First-principles data

With DFT-r2SCAN, we obtain for Ga4PtIr3Sr2 in P-4m2, No. 115 a formation energy of -0.71 eV atom⁻¹.

With DFT-r2SCAN, we obtain for Co21Re2B6 in Fm-3m, No. 225 a net spin magnetisation including spin-orbit coupling of 23.37 μB per formula unit.

Calculations on Al2FeMn in I4/mmm, No. 139 with DFT-r2SCAN yield a C11 of 164 GPa, a C12 of 119 GPa, a C13 of 87.0 GPa, a C33 of 162 GPa, a C44 of 112 GPa and a C66 of 140 GPa.

With DFT-r2SCAN, we obtain for La2LiHO3 in Immm, No. 71 a ratio of bulk to shear moduli (K/G) of 1.67, a longitudinal wave velocity of 6.12 km/s, a transverse wave speed c_T of 3.53 km/s, an average sound speed v_avg of 3.92 km/s, a T_Debye of 504 K and a κ_ph,min of 1.4 W m⁻¹ K⁻¹.